Calculated properties

We ran PBE on MgCu2-type SrAl2 (331) (Fd-3m, no. 227) and found that its surface energy γ is 0.78 J/m^2. We ran r2SCAN on the (113) surface of ZrIr3Pt2Al2 (P4/mmm) and found that its surface energy γ is 2.36 J/m^2. When tetragonal AcPtSi (112) (I4_1md, no. 109) is calculated with r2SCAN, the surface energy γ is 1.00 J/m^2. When tetragonal calcium disilicide (110) is calculated with r2SCAN, the surface energy γ is 0.78 J/m^2.